Computed values

Compound, Symmetry, Case, Method, Remark, Result
SnZnO3, "R-3, #148", fixed ZnGeO3 cell, LDA, doubtful, hole mass (harmonic mean over directions) 1.969 m_e
Ge2Bi2SeTe4, Cm, -, RPBE, "doubtful: the k-points may have missed a band edge, or a crossing of bands", electron effective mass 0.15 electron masses
Zn4Se3Te, P3m1, -, PET-MAD-S 1.6 (machine-learned potential), -, formation energy -0.8 eV per atom
VCdO3, "Cmcm, #63", relaxed from Cmcm, r²SCAN, -, largest spin moment on one atom 1.021 μB
BiCuSbCl, "P3m1, #156", under an applied pressure of 2 GPa, PBE+D3, -, calculated smallest direct gap 0.597 eV
cubic spinel In2CdO4, -, +0.8% equibiaxial strain in (001), AM05, doubtful, hole mass (harmonic mean over directions) 3.140 m_e
TiBrCl, "P4/nmm, #129", -, SevenNet-l3i5 (machine-learned potential), -, formation energy -0.9 eV per atom
SiAs2, "Pa-3, #205", fixed SiP2 cell, PBEsol, -, Poisson's ratio (Hill average) 0.298; longitudinal speed of sound in a polycrystal 6.960 km/s; transverse speed of sound in a polycrystal 3.735 km/s; elastic Debye temperature 499.5 K
CaPb2I6, "P3m1, #156", +1.5% equibiaxial strain in (0001), HSE06@PBE, -, calculated smallest direct gap 2.938 eV
MoNbN2, "Pmm2, #25", -3.6% equibiaxial strain in (001), PBEsol, -, volume 10 Å³ per atom
GeSiN2O, Cm, +3% uniaxial strain along [010], PBE, doubtful, energy relative to the unstrained cell 7.652 meV/atom
Mo4SSe7, "P3m1, #156", -1% equibiaxial strain in (0001), r2SCAN+D3(BJ), -, strain normal to the (0001) plane 0.456 %
Zn5Ce, "P6/mmm, #191", "+2.4% equibiaxial strain in (11-20), other strain components zero", PBEsol, -, mean distance to the nearest neighbour 2.703 Å; shortest distance from Ce to its first shell of neighbours 3.067 Å; longest distance from Ce to its first shell of neighbours 3.428 Å
CaZnSeTe, R3m, -, PBEsol, -, volume 24 Å³ per atom
Ti2BiKO6, "P4/mmm, #123", -, PBEsol, -, formation energy -2.5 eV per atom
B2NP, "R3m, #160", "+1.5% equibiaxial strain in (0001), other strain components zero", PET-OMAD-S (machine-learned potential), without LO-TO splitting, highest zone-center phonon 978 cm⁻¹